IrLa₂Ca₂ (P2/m, No. 10), Pt substituting for Ir (Pt(Ir)), 1 of 6 replaced / LDA / density of states N(E) averaged over approximately E_F ± 0.4 eV: 1.027 states/eV per atom
α-iron disilicide, Ru substituting for Si (Ru(Si)), 1 of 16 replaced / optB88-vdW / density of states N(E) averaged over approximately E_F ± 0.4 eV: 0.453 states/eV per atom
CuPd₂Ca₂ (Immm, No. 71), (100) face, film 6.4 angstroms in thickness / r²SCAN / surface formation energy: 1.10 J/m2
L21 Mn₂TiGe, (110) face, film 8.2 angstroms in thickness / PBEsol (remark: doubtful) / density of states N(E) averaged over approximately E_F ± 0.2 eV: 0.846 states/eV per atom / spin polarisation near the Fermi level: -49.75 % / largest single-site spin moment (m_max): 2.209 μB
monoclinic hafnium oxide, (110) face, film 10.8 angstroms in thickness / HSE06 / theoretical bandgap: 5.28 eV [experiment: bulk HfO2 (monoclinic, P21/c): band gap = 5.8 eV]
Mo₆Nb (R3̄, No. 148) / r²SCAN / lattice parameter a: 11.86 Å / cell length c: 2.746 Å / crystallographic density D_x: 9.958 g/cm³ / mean NN distance: 2.721 Å / shortest interatomic distance: 2.716 Å
BiCa₂O₄ (Fd3̄m, No. 227), neutral Bi vacancy (V(Bi)), 56-site supercell / PBEsol / density of states N(E) averaged over approximately E_F ± 0.4 eV: 0.258 states/eV per atom
tetragonal SiS2 (I-42d), Cr substituting for Si, 1 in 8 / SevenNet-0 (machine-learned potential) / energy of substitution: 0.88 eV